DFT results

When the (110) surface of CuAu-type NaBi (4.8-Å-thick slab) is calculated with r²SCAN+rVV10, the work function Φ is 2.92 eV. We ran DFT-r2SCAN on a sheet of BN (space group P-6m2) (3 layers) and found that its E<sub>vac</sub> − E<sub>CBM</sub> is 0.97 eV. Experimentally, BN (cubic, F-43m) has an electron affinity of -0.3 eV. We ran DFT-PBEsol on a (100) film of MnCoF4 (about 10 Å thick ({110} on the underlying tetragonal axes), with Cl for the outermost F) and found that its average nearest-neighbor distance ⟨d<sub>NN</sub>⟩ is 2.075 angstrom, its height difference Δz between the highest and lowest atoms is 10.28 angstrom and its substituent–host NN distance in the slab is 2.354 angstrom. When the (010) surface of CoNiGeSi (space group Pmn2<sub>1</sub>, No. 31) (5.3-Å-thick slab) is calculated with DFT-PBE (remark: doubtful: it includes the strain energy of another functional's geometry), the surface formation energy is 1.90 J m-2. When a carbon-on-nitrogen substitution (site 2 of 6) in Sc<sub>2</sub>YInAl<sub>2</sub>N<sub>6</sub> (space group P1, No. 1) (5.56% C doping) is calculated with DFT-PBE, the lattice parameter along the a axis is 5.165 angstrom, the lattice constant b is 6.058 angstrom, the c is 6.102 angstrom, the ⟨d<sub>NN</sub>⟩ (dopant site, 4-fold coordination) is 2.160 angstrom and the change in average atomic volume is 0.498 %. When a slab cut parallel to the (100) plane of TaWO<sub>4</sub> (~10 Å slab cut parallel to {110} of the tetragonal parent structure, with Se occupying the outermost O sites) is calculated with DFT-PBEsol, the electronic DOS in a window of about ±0.2 eV centered on the Fermi energy is 0.452 states/eV per atom. When the (100) surface of bismuth oxyselenide (space group I4/mmm, No. 139) (3.9-Å-thick slab) is calculated with DFT-r2SCAN, the theoretical lowest direct band-gap energy E<sub>dir</sub> is 1.873 eV. We ran PET-OMat-S (machine-learned potential) on HfTiCu<sub>2</sub>Ge<sub>2</sub> (space group I4mm, No. 107) and found that its cell volume per atom is 15.5 A^3/atom. When the (10-10) surface of C14 ZrMn2 (space group P63/mmc) (12.6 Å film) is calculated with DFT-PBEsol, the net magnetic moment μ is 0.45 Bohr magnetons per atom. When LaAl<sub>2</sub>Pb<sub>2</sub> (space group P-3m1, No. 164) is calculated with DFT (LDA), the electronic DOS in a window of about ±0.2 eV centered on the Fermi energy is 0.364 states/eV per atom. We ran DFT-PBEsol on LaMnSi (space group P4/nmm, No. 129) and found that its net magnetic moment μ is 0.58 Bohr magnetons per atom. In experiments on it, the saturation moment per atom is 0.08 μB (PbFCl type). When the (100) surface of Al<sub>5</sub>PAs<sub>4</sub> (space group Imm2, No. 44) (8.0-Å-thick slab) is calculated with DFT-PBEsol, the IP is 5.47 eV. When a freestanding sheet of β-gallium selenide (space group P6<sub>3</sub>/mmc, No. 194) (thickness of 2 layers) is calculated with HSE06+D3(BJ), the E<sub>vac</sub> − E<sub>CBM</sub> is 3.55 eV. In the lab, GaSe (phase not stated) shows an electron affinity of 3.35 eV. We ran PET-MAD-S 1.6 (machine-learned potential) on the (11-20) surface of AuAg (space group R-3m, No. 166) (5.7-Å-thick slab) and found that its surface formation energy is 1.06 J m-2. When a neutral interstitial carbon atom in WRuN<sub>2</sub> (space group P3m1, No. 156) (32-atom host supercell) is calculated with rVV10, the electronic DOS in a window of about ±0.4 eV centered on the Fermi energy is 0.474 states/eV per atom. When the (110) surface of Fe<sub>3</sub>NiB<sub>2</sub> (space group Fmm2, No. 42) (7.0-Å-thick slab) is calculated with DFT-PBE, the work function Φ is 4.29 eV. We ran DFT-PBE on Bi substituting for Pb in rock-salt PbSe (space group Fm-3m) (1 in 16) and found that its lattice parameter along the a axis is 6.206 angstrom, its ⟨d<sub>NN</sub>⟩ (dopant site, 6-fold coordination) is 3.034 angstrom and its change in average atomic volume is -0.275 %. We ran r²SCAN+SOC on Ca<sub>3</sub>NbO<sub>4</sub> (space group Pm-3m, No. 221) and found that its electronic DOS in a window of about ±0.4 eV centered on the Fermi energy is 0.399 states/eV per atom. We ran MACE-MPA-0 (machine-learned potential) on LiGaAsI (space group R3m, No. 160) and found that its bulk modulus K is 31 GPa. We ran DFT-PBE on the (111) surface of NiAg<sub>3</sub> (space group Pm-3m, No. 221) (6.9-Å-thick slab) and found that its work function Φ is 4.60 eV. When a neutral S vacancy in Al4TeSe2S (space group P3m1) (32-atom cell, from the pure elements) is calculated with PBE+D3(BJ), the formation energy is 4.14 eV. We ran HSE06@PBE on the (010) surface of Al6P2As3Sb (space group Cm) (18.2 Å film) and found that its E<sub>vac</sub> − E<sub>CBM</sub> is 3.51 eV. We ran HSE06@PBE on the (010) surface of InGaPAs (space group Cm) (6.1 Å film) and found that its theoretical lowest direct band-gap energy E<sub>dir</sub> is 1.285 eV. We ran r²SCAN+D3(BJ) on a freestanding sheet of Bi<sub>3</sub>SbTe<sub>6</sub> (space group Pm, No. 6) (1L) and found that its IP is 5.46 eV.